Crystal & Space group & Case & Functional & Result & measured \\
\hline
ordered Hg0.25Zn0.75Se & Cm & - & PBEsol & directional harmonic mean hole mass ⟨1/mh*⟩⁻¹ 0.154 m0 & - \\
bismuth oxyselenide & I4/mmm & uniaxial [001] strain of -2.4%, laterally clamped & PBE+D3(BJ) & calculated band gap Eg 0.48 eV & - \\
Mg4Ta2Se9 & P-3c1 & - & SevenNet-0 (machine-learned potential) & atomic volume 23.5 Å^3/atom & - \\
In2SbAlAs4 & P3m1 & - & PET-OMat-S (machine-learned potential) & formation energy per atom -0.09 eV per atom & - \\
Au4MnO4 & I-42m & -0.75% strain applied along the [001] axis & PBE & calculated band gap Eg 0.00 eV & - \\
Nb3V2N5 & I4/mmm & -1.5% (001) biaxial strain, out-of-plane dimension fixed & PET-OMat-S (machine-learned potential) & E_strained − E_unstrained 11.07 meV per atom; average in-plane stress (σxx + σyy)/2 (tensile > 0) -12.04 GPa & - \\
YSc2InN4 & I4/mmm & under +6.75% shear between [110] and [001] & PBEsol & conduction-band effective mass 0.30 m0 & - \\
FeRh2O4 & I41/amd & - & r2SCAN & maximum local spin moment 3.600 Bohr magnetons & - \\
ordered Ta0.5Nb0.5Al3 & C2/m & under biaxial strain of +3.6% in the (001) plane & PBEsol & N(E) within ~0.4 eV of EF 0.205 states/eV per atom; E_strained − E_unstrained 33.27 meV per atom; average in-plane stress (σxx + σyy)/2 (tensile > 0) 9.034 GPa & - \\
HfSSe & P3m1 & - & PBE+D3(BJ) & total (electronic + ionic) dielectric constant 35.5 & HfSSe (CdI2 type, P-3m1): static permittivity 37 (in the basal plane, 298 K, infrared reflectance) \\
MoRu9 & P-6m2 & - & PBEsol & atomic volume 13.5 Å^3/atom & - \\
Ba5Fe4CO13 & Pm & - & r2SCAN & maximum local spin moment 3.990 Bohr magnetons & - \\